DFT results

When the tetragonal SrTiO3(100) surface (thickness t = 11.0 Å) is calculated with PBEsol, the surface energy is 1.1 J/m².
We ran PET-OMAD-S (machine-learned potential) on the ordered In0.5Ga0.5As(010) surface (Cm) (thickness t = 8.3 Å) and found that its surface energy is 0.6 J/m².
We ran r2SCAN on the AuCu I(110) surface (thickness t = 12.0 Å) (remark: doubtful: it includes the strain energy of another functional's geometry) and found that its surface energy is 1.3 J/m².
We ran PBE on ordered W0.5Mo0.5GeSi (Cmmm) and found that its bulk modulus is 188 GPa.
We ran PET-MAD-S 1.6 (machine-learned potential) on the ordered W0.6Mo0.4Si2(100) surface (C2/m) (thickness t = 8.3 Å) and found that its surface energy is 2.4 J/m².
When the (10-10) surface of TaTiB2 (R-3m) (3.7 Å film) is calculated with AM05 (remark: doubtful: it includes the strain energy of another functional's geometry), the surface energy is 3.3 J/m².
We ran PBE on Pb3SnTe3S (P4/mmm) and found that its formation energy is -0.4 eV per atom.
We ran MACE-MPA-0+D3(BJ) (machine-learned potential) on S_Te^{0} (next to 3 Sb) in a sheet of SnSb2S2Te2 (biaxial strain ε∥ = -0.5%, cell size 28 atoms, pure-element references) and found that its formation energy is -0.3 eV.
When Mg3Cu5 (C222) is calculated with r2SCAN (remark: doubtful: it includes the strain energy of another functional's geometry), the formation energy is 0.0 eV per atom.
When a neutral Nb vacancy in TaNb2Ru9 (P4/mmm) (24-atom cell) is calculated with PBE, the mean outward shift of the defect site's first shell of neighbours is -0.098 Å and the largest shift of a host atom is 0.152 Å.
When PtPdGe2 (Pmn21) is calculated with PBE, the volume is 17 Å³ per atom.
We ran r2SCAN on ordered Mg0.5Cd0.5O (P4/mmm) and found that its volume is 12 Å³ per atom.
When Sc_Mo in a sheet of ordered W0.5Mo0.5Te2 (substituted fraction x = 1/6) is calculated with r2SCAN, the density of states within about 0.4 eV of the Fermi level is 0.275 states/eV per atom.
When the ordered InSe0.5S0.5(100) surface (Pmn21) (thickness t = 4.1 Å) is calculated with PBE0@PBE, the ionization potential is 6.4 eV.
We ran PBEsol on In6S7 (P21/m) and found that its mean distance from In to its 4 nearest neighbours is 2.675 Å.
We ran LDA on the antifluorite Li2Te(111) surface (Fm-3m) (thickness t = 3.7 Å) and found that its electron affinity is 1.9 eV.